Task: estimate the RPBE result for a single Na adatom on Rh(111) (remark: the same calculation in r2SCAN+rVV10 missed its lab check on barriers).
Answer: E_d (hopping, easiest direction) 0.014 eV

Q: What does GGA-PBEsol give for a single Re adatom on monolayer MoTe2 (remark: the same calculation in r2SCAN+rVV10 missed its lab check on barriers; the adatom is metastable, as it's lower once it enters or rearranges the surface; it may sink or react before it hops; assumes that the spin changes freely along the path)?
A: The E_d (hopping, easiest direction) is 1.129 eV.

Task: estimate the GGA-PBEsol result for a lone Ag adatom on bare anatase TiO2(101) (remark: the same calculation in r2SCAN+rVV10 missed its lab check on barriers).
Answer: E_d (hopping, easiest direction) 0.639 eV

Task: estimate the r2SCAN+rVV10 result for a single Si adatom on Re(0001) (remark: this method missed its lab check on barriers).
Answer: E_d (hopping, easiest direction) 0.257 eV

Q: What does r2SCAN+rVV10 give for one Zn adatom on 4H-polytype SiC(0001) with every top Si capped by one H (remark: this method missed its lab check on barriers; a barrier under about 0.01 eV isn't resolved)?
A: The E_d (hopping, easiest direction) is 0.003 eV.

Q: What does r2SCAN+rVV10 give for a single Hf adatom on Ag(111) (remark: this method missed its lab check on barriers; functionals disagree on its spin)?
A: The E_d (hopping, easiest direction) is 0.011 eV.

Task: estimate the RPBE result for a single iron atom on the (211) face of molybdenum (remark: the same calculation in r2SCAN+rVV10 missed its lab check on barriers).
Answer: E_d (hopping, easiest direction) 0.432 eV and adatom–substrate atom exchange barrier 1.367 eV

Q: What does r2SCAN+rVV10 give for a single magnesium atom on the (111) face of gold (remark: this method missed its lab check on barriers)?
A: The E_d (hopping, easiest direction) is 0.053 eV and the adatom–substrate atom exchange barrier is 0.633 eV.

Q: What does r2SCAN+rVV10 give for a Ni monomer on bare MgO(100) (remark: this method missed its lab check on barriers; the search for paths was incomplete; assumes that the spin changes freely along the path)?
A: The E_d (hopping, easiest direction) is 0.337 eV.

Task: estimate the GGA-PBEsol result for a single chromium atom on the (0001) face of magnesium (remark: the same calculation in r2SCAN+rVV10 missed its lab check on barriers).
Answer: E_d (hopping, easiest direction) 0.013 eV

Task: estimate the r2SCAN+rVV10 result for a single magnesium atom on the (0001) face of zinc (remark: this method missed its lab check on barriers).
Answer: E_d (hopping, easiest direction) 0.012 eV

Q: What does HSE06//r2SCAN+rVV10 give for an isolated Ti adatom on single-layer WS2 (remark: the same calculation in r2SCAN+rVV10 missed its lab check on barriers; the adatom is metastable, as it's lower once it enters or rearranges the surface; it may sink or react before it hops)?
A: The E_d (hopping, easiest direction) is 0.354 eV.

Task: estimate the GGA-PBEsol result for a single rhenium atom on the (111) face of aluminum (remark: the same calculation in r2SCAN+rVV10 missed its lab check on barriers; the adatom is metastable, as it's lower once it enters or rearranges the surface; functionals disagree on its spin).
Answer: E_d (hopping, easiest direction) 0.232 eV and adatom–substrate atom exchange barrier 0.074 eV

Q: What does RPBE give for a single tin atom on the (100) face of palladium (remark: the same calculation in r2SCAN+rVV10 missed its lab check on barriers; the slab's magnetism may be an artefact)?
A: The E_d (hopping, easiest direction) is 0.794 eV.

Task: estimate the r2SCAN+rVV10 result for a single Pd adatom on bare α-quartz SiO2(0001), closed by siloxane bridges (remark: this method missed its lab check on barriers).
Answer: E_d (hopping, easiest direction) 0.036 eV

Task: estimate the GGA-PBEsol result for Pt/Ti(0001) (single adatom, 1.5% biaxial tensile strain) (remark: not checked against measurements).
Answer: E_d (hopping, easiest direction) 0.266 eV